crystal	symmetry	method	result
Li2AgRuCl8	#10	DFT (r2SCAN)	me* (2° from [001]) 2.0 m₀; electron effective mass along the b axis 4.2 m₀
Ba2LaGaTe5	#36	r²SCAN+rVV10	electron mass parallel to the a-axis 0.13 m₀; electron effective mass along the c axis 0.24 m₀; electron effective mass along the b axis 0.97 m₀
Ba3Si2P4	C2/c	r²SCAN+rVV10	electron mass 31° off the [10−1] direction 0.27 m₀; electron effective mass along the b axis 0.42 m₀; electron mass 12° off the [101] direction 0.63 m₀
CsRb2ZrCl8	P2/m	r²SCAN+rVV10	electron mass parallel to the a-axis 0.14 m₀
NaFe2I2Br6	P-1	r²SCAN+U+rVV10	electron mass parallel to the a-axis 0.56 m₀; electron mass 16° off the [111] direction 46 m₀
Ca2UO5	P21/c	DFT (r2SCAN)	electron mass parallel to the a-axis 17 m₀
MgTa2S4	#44	DFT (r2SCAN)	electron effective mass along the b axis 0.36 m₀; electron effective mass along the c axis 0.57 m₀; electron mass parallel to the a-axis 0.62 m₀
BaIrH5	Pna21	DFT (r2SCAN)	electron effective mass along the c axis 0.58 m₀; electron effective mass along the b axis 1.4 m₀; electron mass parallel to the a-axis 4.5 m₀
AgVWO6	#163	DFT (r2SCAN)	conduction-band effective mass parallel to the ab plane 1.7 m₀; electron effective mass along the c axis 16 m₀
C14H16F2N2O3	#2	r²SCAN+rVV10	conduction-band effective mass at 5° to the b direction 5.7 m₀; electron mass 8° off the [10−1] direction 13 m₀
BiSbS3	#12	r²SCAN+rVV10	electron effective mass at 16° from c* 0.57 m₀; electron effective mass along the b axis 0.91 m₀; electron effective mass at 16° from the a axis 1.7 m₀
Ta2OTe4Br10	#2	r²SCAN+rVV10	electron mass 15° off the [110] direction 1.0 m₀; electron mass 9° off the [1−11] direction 2.4 m₀; electron mass 19° off the [10−1] direction 3.0 m₀
Na2GeS3	#14	DFT (r2SCAN)	electron effective mass at 4° from the normal to the bc plane 0.60 m₀; electron effective mass along the b axis 0.62 m₀; me* (4° from [001]) 0.76 m₀
KCeSiS4	#11	r²SCAN+rVV10	electron effective mass along the b axis 15 m₀; electron mass parallel to the a-axis 17 m₀
Mn3VO8	Cmc21	r²SCAN+U	electron effective mass along the c axis 5.6 m₀; electron mass parallel to the a-axis 7.9 m₀; electron effective mass along the b axis 21 m₀
K2TbErTe4	P2/m	r²SCAN+rVV10	electron effective mass along the b axis 0.42 m₀; electron effective mass at 3° from the a axis 0.43 m₀; electron effective mass at 3° from c* 0.76 m₀
C16H12FNO3	#2	r²SCAN+rVV10	electron mass 7° off the [110] direction 2.9 m₀; electron effective mass along [1−10] 11 m₀
CrPO4·H2O	C2/c	r²SCAN+U	electron effective mass along [101] 1.6 m₀; electron effective mass along the b axis 42 m₀
Sr2(CN2)F2	#164	DFT (r2SCAN)	conduction-band effective mass parallel to the ab plane 0.54 m₀; electron effective mass along the c axis 0.88 m₀
ordered ZnSn0.5Ge0.5N2	#31	DFT (r2SCAN)	electron mass parallel to the a-axis 0.14 m₀; electron effective mass along the c axis 0.14 m₀; electron effective mass along the b axis 0.16 m₀
CaLuO(BO3)	Pnma	DFT (r2SCAN)	electron effective mass along the b axis 0.39 m₀; electron effective mass along the c axis 0.64 m₀; electron mass parallel to the a-axis 0.70 m₀
SrAg2GeSe2S2	#5	DFT (r2SCAN)	electron effective mass along the b axis 0.19 m₀; me* (4° from [001]) 0.28 m₀; electron effective mass at 4° from the normal to the bc plane 0.42 m₀
AgAsS2	#9	DFT (r2SCAN)	electron effective mass at 13° from c* 0.55 m₀; electron effective mass at 13° from the a axis 0.68 m₀; electron effective mass along the b axis 0.83 m₀
C10H8O2	#4	r²SCAN+rVV10	electron effective mass along the b axis 3.1 m₀; electron effective mass at 5° from the a axis 4.6 m₀; electron effective mass at 5° from c* 10 m₀